Computed values

Q: What does DFT-HSE06 give for Ba5Sb2O2 [Pnma]?
A: The calculated E_gap is 1.62 eV.

Task: estimate the G0W0 with spin-orbit coupling result for SrIn2Te2Se2 [Cccm].
Answer: calculated E_gap 2.46 eV

Task: estimate the DFT-r2SCAN result for PdTe4 [Pmna].
Answer: elongation of the equilibrium crystal shape 1.12, flatness of the equilibrium crystal shape 2.249, surface area fraction of the dominant form on the equilibrium crystal shape 39 %, weighted surface energy γ̄ (Wulff shape) 0.15 J m⁻², energy of formation for a particle 5 nanometres in size -0.090 eV/atom and degree of sphericity of the equilibrium crystal habit 0.83

Q: What does rev-vdW-DF2 give for Sb2SiSe4 [R-3m]?
A: The mass density is 5.54 g cm⁻³ and the signed distance to the hull of all other phases (positive above) is 114 meV per atom.

Q: What does the study of doping limits (r2SCAN+rVV10, against HSE06's band edges) give for Al8Te12S3 [C2/c]?
A: The E_CBM − E_pin for n-type doping is 0.29 eV and the Fermi-level limit for hole doping, measured upward from the top of the valence band is -0.11 eV.

Task: estimate the RPBE result for SrPtGe3(100) [I4mm].
Answer: adsorption energy of intact CO2 (RPBE) -0.66 eV

Q: What does DFT-HSE06 give for NbGa15Bi8P8 [C2]?
A: The calculated E_gap is 0.86 eV.

Task: estimate the r2SCAN+rVV10 result for CuC2N4H3 [P21/c].
Answer: elongation of the equilibrium crystal shape 1.04, flatness of the equilibrium crystal shape 2.27, surface area fraction of the dominant form on the equilibrium crystal shape 32 %, weighted surface energy γ̄ (Wulff shape) 0.35 J m⁻², energy of formation for a particle 5 nanometres in size -0.002 eV/atom and degree of sphericity of the equilibrium crystal habit 0.82

Q: What does r2SCAN+rVV10 give for rhombohedral HoOF(0001) (remark: 4f levels left out)?
A: The electron affinity χ from a semilocal functional is 1.43 eV and the semilocal ionization energy is 7.00 eV.

Q: What does DFT-r2SCAN give for Ca2BeN2 [C2/m]?
A: The formation enthalpy is -1.11 eV/atom.

Task: estimate the DFT-r2SCAN result for Ba3In3Al2(010) [Cmcm] (remark: on (010), C next to Ba, H to Ba and In).
Answer: dissociation barrier of adsorbed CH4 (r2SCAN) 1.35 eV, r²SCAN barrier height Eb for dissociative chemisorption of gaseous CH4 1.232 eV, E_ads(dissociated CH4, adjacent fragments, r2SCAN) 0.44 eV and CH4 dissociation TS energy (r2SCAN) 1.23 eV

Task: estimate the r2SCAN+U result for Mg3Fe4V6O24 [P-1].
Answer: bulk elastic modulus 97 GPa

Q: What does DFT-r2SCAN give for the neutral Vac_Se defect in In5As3Se3 [Cm]?
A: The total magnetic moment change ΔM upon vacancy formation is 0.00 μB.

Task: estimate the DFT-r2SCAN result for Fe2Co2In [R-3m].
Answer: mean atomic volume 13.1 A^3/atom

Q: What does DFT-r2SCAN give for AgCdGaTe3 [Cm]?
A: The ion-clamped dielectric constant (r²SCAN) is 9.72.

Task: estimate the DFT-r2SCAN result for SrNdNi2Ge4 [Amm2].
Answer: mean atomic volume 19.1 A^3/atom

Task: estimate the DFT-r2SCAN result for interstitial Zn in TaNi6Al [P63/mmc] (remark: with one Ni atom pushed out of its site).
Answer: intercalation voltage for one added Zn atom -2.11 V and effective volume of one added zinc atom 19.8 Å3

Task: estimate the DFT-r2SCAN result for ScCd2 [Cmcm].
Answer: mean atomic volume 21.6 A^3/atom

Task: estimate the DFT-r2SCAN result for Os2Ir(021) [Cmcm].
Answer: vacuum work function 4.95 eV

Q: What does DFT-r2SCAN give for In12V3WO28 [Imm2]?
A: The mean atomic volume is 12.1 A^3/atom.

Q: What does band alignment in G0W0 (on r2SCAN's bands) give for the (001) surface of Y2O2Te [I4/mmm]?
A: The G₀W₀ ionization energy (IE) of the lowest-energy facet is 7.05 eV and the G0W0 electron affinity is 4.80 eV.

Q: What does r2SCAN+U give for SrFeTeO6 [C2]?
A: The G is 45 GPa and the Young modulus is 117 GPa.

Task: estimate the r2SCAN+rVV10 result for La3Pt4Al7 [C2/m].
Answer: mean atomic volume 19.5 A^3/atom

Q: What does DFT-PBEsol give for Ti3WC4(01-18) [R-3m]?
A: The surface energy per unit area is 1.72 J m⁻².